| crystal | system | theory | remark | result |
|---|---|---|---|---|
| amorphous In-Ga oxide (In:Ga = 1:5) | O atom (bonded to 1 In and 2 Ga; 3.40 Å from the defect) at an O vacancy (charge 0; the missing O was bonded to 3 Ga; nearest metals Ga at 1.4 Å, Ga at 1.7 Å, Ga at 2.1 Å, Ga at 3.1 Å and Ga at 3.6 Å) | HSE06 on r2SCAN geometries | such values missed their lab check; a learned potential made the glass | nuclear quadrupole coupling constant C_Q of ¹⁷O 5.45 MHz |
| amorphous form of Ga2O3 | O atom (bonded to 3 Ga; 2.84 Å from the defect) at an O vacancy (charge 0; the missing O was bonded to 3 Ga; nearest metals Ga at 1.4 Å, Ga at 1.7 Å, Ga at 2.3 Å, Ga at 3.0 Å and Ga at 3.6 Å) | HSE06 on r2SCAN geometries | such values missed their lab check; a learned potential made the glass | nuclear quadrupole coupling constant C_Q of ¹⁷O 5.14 MHz |
| a-In–Ga–Zn–O with cation ratio In:Ga:Zn = 2:3:1 | O atom (neighbours Ga at 1.82 Å (which has 4 O), Ga at 1.87 Å (4 O), Ga at 2.00 Å (4 O); 2.47 Å from the defect) at an O vacancy holding one H (charge -1; as H on metal; the missing O was bonded to 1 In, 2 Ga and 1 Zn; nearest metals In at 1.6 Å, Ga at 2.0 Å, Ga at 2.1 Å, Zn at 2.7 Å and Ga at 3.5 Å) | LAK on r2SCAN geometries | such values missed their lab check; a learned potential made the glass; it may ionize in a larger cell; metals trap two of the electrons, and in HSE06 such forms are almost never as stable as charge +1 | nuclear quadrupole coupling constant C_Q of ¹⁷O 5.49 MHz; quadrupolar asymmetry parameter ηQ 0.76 |
| a-GaZnO (Ga:Zn = 2:1) | O atom (bonded to 3 Ga; 2.62 Å from the defect) at an O vacancy (charge +2; the missing O was bonded to 2 Ga and 1 Zn; nearest metals Ga at 2.3 Å, Zn at 2.3 Å, Ga at 2.4 Å, Ga at 3.1 Å and Ga at 3.4 Å) | LAK on r2SCAN geometries | such values missed their lab check; a learned potential made the glass | nuclear quadrupole coupling constant C_Q of ¹⁷O 6.10 MHz |
| amorphous In-Ga-Zn oxide (In:Ga:Zn = 1:4:1) | O atom (bonded to 1 In, 1 Ga and 1 Zn; 2.65 Å from the defect) at an O vacancy (charge +2; the missing O was bonded to 1 In and 2 Ga; nearest metals Ga at 2.1 Å, In at 2.1 Å, Ga at 2.6 Å, Ga at 3.0 Å and In at 3.5 Å) | HSE06 on r2SCAN geometries | such values missed their lab check; a learned potential made the glass | nuclear quadrupole coupling constant C_Q of ¹⁷O 6.02 MHz |
| amorphous In-Ga-Zn oxide (In:Ga:Zn = 4:1:1) | O atom (bonded to 1 In and 2 Ga; 2.60 Å from the defect) at interstitial H (charge +1; as a hydroxyl; nearest metals Ga at 2.7 Å, Ga at 2.7 Å, In at 2.8 Å, In at 2.8 Å and In at 3.0 Å) | LAK on r2SCAN geometries | such values missed their lab check; a learned potential made the glass | nuclear quadrupole coupling constant C_Q of ¹⁷O 5.46 MHz |
| amorphous form of In2O3 | O atom (bonded to 4 In; 2.70 Å from the defect) at interstitial H (charge +1; as a hydroxyl; nearest metals In at 2.6 Å, In at 2.6 Å, In at 2.6 Å, In at 2.7 Å and In at 2.8 Å) | r2SCAN meta-GGA | such values missed their lab check; a learned potential made the glass | nuclear quadrupole coupling constant C_Q of ¹⁷O -3.57 MHz; quadrupolar asymmetry parameter ηQ 0.75 |
| amorphous In-Ga-Zn oxide (In:Ga:Zn = 1:3:6) | O atom (bonded to 1 Ga and 2 Zn; to 1 Ga and 3 Zn without the defect; 2.86 Å from the defect) at an O vacancy with one H 4.0 Å away (charge -1; as H on metal; the missing O was bonded to 2 Ga and 2 Zn; the metals nearest to the vacant site are Ga at 1.3 Å, Zn at 1.8 Å, Zn at 2.0 Å, Zn at 3.1 Å and Ga at 3.6 Å) | LAK on r2SCAN geometries | such values missed their lab check; a learned potential made the glass; metals trap two of the electrons, and in HSE06 such forms are almost never as stable as charge +1; includes a lasting rearrangement of the glass | nuclear quadrupole coupling constant C_Q of ¹⁷O 4.07 MHz |
| amorphous InGaZnO4 of low density (5.24 g/cm³) | O atom (bonded to 3 In and 1 Zn; 3.64 Å from the defect) at an O vacancy with one H 2.8 Å away (charge -1; as H on metal; the missing O was bonded to 2 Ga and 2 Zn; the metals nearest to the vacant site are Ga at 1.5 Å, Ga at 1.6 Å, Zn at 2.5 Å, Zn at 2.8 Å and Ga at 3.6 Å) | HSE06 on r2SCAN geometries | such values missed their lab check; a learned potential made the glass; metals trap two of the electrons, and in HSE06 such forms are almost never as stable as charge +1; the sign means little, as η is near 1 | nuclear quadrupole coupling constant C_Q of ¹⁷O 2.54 MHz |
| a-InGaO (In:Ga = 2:1) | O atom (bonded to 3 In and 1 Ga; 2.59 Å from the defect) at an O vacancy (charge 0; the missing O was bonded to 4 In; nearest metals In at 1.6 Å, In at 2.2 Å, In at 2.2 Å, In at 2.6 Å and In at 3.6 Å) | r2SCAN meta-GGA | such values missed their lab check; a learned potential made the glass | nuclear quadrupole coupling constant C_Q of ¹⁷O 2.90 MHz; quadrupolar asymmetry parameter ηQ 0.79 |
| a-In–Ga–Zn–O with cation ratio In:Ga:Zn = 1:3:2 | O atom (neighbours Ga at 1.91 Å (which has 5 O), Ga at 1.92 Å (4 O), Zn at 1.97 Å (4 O), Ga at 2.28 Å (5 O); 3.67 Å from the defect) at interstitial H (charge -1; as H on metal; nearest metals Ga at 1.8 Å, Zn at 1.8 Å, Zn at 2.8 Å, In at 2.9 Å and Ga at 3.1 Å) | LAK on r2SCAN geometries | such values missed their lab check; a learned potential made the glass; usually not the lowest form at this charge; the sign means little, as η is near 1 | nuclear quadrupole coupling constant C_Q of ¹⁷O 3.30 MHz; quadrupolar asymmetry parameter ηQ 0.99 |
| a-In–Ga–Zn–O with cation ratio In:Ga:Zn = 10:1:1 | O atom (bonded to 3 In; 3.04 Å from the defect) at an O vacancy with one H 3.1 Å away (charge -1; as H on metal; the missing O was bonded to 4 In; the metals nearest to the vacant site are In at 1.7 Å, In at 1.9 Å, In at 2.2 Å, In at 3.1 Å and In at 3.7 Å) | LAK on r2SCAN geometries | such values missed their lab check; a learned potential made the glass; it may ionize in a larger cell; metals trap two of the electrons, and in HSE06 such forms are almost never as stable as charge +1 | nuclear quadrupole coupling constant C_Q of ¹⁷O -3.85 MHz |
| a-GaZnO (Ga:Zn = 1:1) | O atom (bonded to 2 Ga and 1 Zn; 3.36 Å from the defect) at interstitial H (charge -1; as a hydroxyl; nearest metals Ga at 2.4 Å, Ga at 2.6 Å, Zn at 2.7 Å, Ga at 2.8 Å and Ga at 2.8 Å) | LAK on r2SCAN geometries | such values missed their lab check; a learned potential made the glass; metals trap two of the electrons | nuclear quadrupole coupling constant C_Q of ¹⁷O 4.63 MHz |
| a-InZnO (In:Zn = 2:1) | O atom (bonded to 3 In and 1 Zn at 1.99 to 2.21 Å), sample 6, generated by quenching, no defect introduced | LAK on r2SCAN geometries | such values missed their lab check; a learned potential made the glass | nuclear quadrupole coupling constant C_Q of ¹⁷O -2.82 MHz |
| a-In–Ga–Zn–O with cation ratio In:Ga:Zn = 1:2:1 | O atom (bonded to 2 Ga and 1 Zn; 3.41 Å from the defect) at an O vacancy with one H 3.9 Å away (charge -1; as H on metal; the missing O was bonded to 1 In and 2 Ga; the metals nearest to the vacant site are In at 1.4 Å, Ga at 1.7 Å, Zn at 2.2 Å, Ga at 2.8 Å and Zn at 3.6 Å) | r2SCAN meta-GGA | such values missed their lab check; a learned potential made the glass; metals trap two of the electrons, and in HSE06 such forms are almost never as stable as charge +1 | nuclear quadrupole coupling constant C_Q of ¹⁷O 4.75 MHz; quadrupolar asymmetry parameter ηQ 0.73 |
| amorphous In-Ga-Zn oxide (In:Ga:Zn = 3:1:1) | O atom (bonded to 4 In; 3.69 Å from the defect) at an O vacancy (charge +2; the missing O was bonded to 4 In; nearest metals In at 2.2 Å, In at 2.6 Å, In at 2.7 Å, In at 3.1 Å and In at 3.6 Å) | LAK on r2SCAN geometries | such values missed their lab check; a learned potential made the glass | nuclear quadrupole coupling constant C_Q of ¹⁷O -1.62 MHz |